Crystal	Space group	Theory	Remark	Result
magnesium tin fluoride (MgSnF6)	Fm-3m, no. 225	MACE-MPA-0 (machine-learned potential)	-	volume per atom 16.1 Å³ per atom
Na2ZnGeTe4	I-4, no. 82	DFT-PBEsol	doubtful: it relaxed to a cell whose proportions differ from the given one's by over 8%	ΔEf -0.43 eV per atom